{"compound": "tetragonal Nb6VPd", "space_group": "I4/mmm, no. 139", "method": "r²SCAN", "remark": "metallic, and in good metals electrons carry most of the heat", "bulk over shear modulus": 3.59, "longitudinal sound speed [km/s]": 5.23, "transverse sound speed [km/s]": 2.36, "mean sound speed [km/s]": 2.66, "Debye temperature [K]": 307, "minimum lattice thermal conductivity [W/(m K)]": 0.83}
{"compound": "monoclinic MgHf2Au6", "space_group": "C2/m, no. 12", "method": "r²SCAN", "permittivity at 633 nm (ε1)": 4.1, "permittivity at 633 nm (ε2)": 17}
{"compound": "rhombohedral ScTa2Co9", "space_group": "R-3m, no. 166", "method": "r²SCAN", "volume [Å³/atom]": 12.8}
{"compound": "ScZrGa6", "space_group": "P4/mmm", "method": "r²SCAN", "elastic constant (C11) [GPa]": 141, "elastic constant (C12) [GPa]": 78.1, "elastic constant (C13) [GPa]": 64.4, "elastic constant (C33) [GPa]": 153, "elastic constant (C44) [GPa]": 33.0, "elastic constant (C66) [GPa]": 43.4}
{"compound": "hexagonal Ba2Pd3In6", "space_group": "P-62m, no. 189", "method": "r²SCAN", "wavelength (dip in reflectance) [nm]": 620, "reflectance (dip in reflectance) [%]": 64}
{"compound": "VO(PO4)", "space_group": "P4/n", "method": "r2SCAN+rVV10", "hole mass (in the ab plane) [m_e]": 1.7, "hole mass (along c) [m_e]": 5.1}
{"compound": "tetragonal MgZr2TiC", "space_group": "P4/mmm, no. 123", "method": "r²SCAN", "bulk modulus [GPa]": 126}
{"compound": "triclinic K2Al2O(PO4)2", "space_group": "P-1, no. 2", "method": "r2SCAN shifted to the HSE06 gap", "refractive index at long wavelengths": 1.51, "electronic permittivity": 2.28, "refractive index at 589 nm": 1.52, "birefringence at long wavelengths": 0.012, "birefringence at 589 nm": 0.012, "Abbe number": 82}